First-principles data

Co2NiSi2 (space group Pmma) / r2SCAN meta-GGA / site moments (Ni) 0.07 μB
hexagonal Ce<sub>3</sub>TaO<sub>6</sub>Br<sub>3</sub> (space group P6<sub>3</sub>/m) / r2SCAN+U / site moments (Ce) 0.65 μB